cubic intermetallic Al3Sc [#221], Rh diffusing by the vacancy mechanism, substitutional on the Al site, paired with V_Al; r²SCAN (remark: this method missed its lab check); E_a for diffusion at constant c_v 1.75 eV
NiAl [Pm-3m], Ta migration by the vacancy mechanism, on Ni's site, paired with a vacancy of Ni; PBEsol on r2SCAN geometries (remark: the same calculation in r2SCAN missed its lab check; an upper bound); E_a for diffusion at constant c_v 2.49 eV
tetragonal intermetallic TiAl3 [#139], Ta diffusing by the vacancy mechanism, substitutional on the Al site, paired with V_Al; RPBE on r2SCAN geometries (remark: the same calculation in r2SCAN missed its lab check; a lower, disordered structure isn't counted; an upper bound); E_a for diffusion at constant c_v 0.99 eV
WC [P-6m2], Co migration by the vacancy mechanism, on C's site, paired with a vacancy of C; RPBE on r2SCAN geometries (remark: the same calculation in r2SCAN missed its lab check); E_a for diffusion at constant c_v 2.20 eV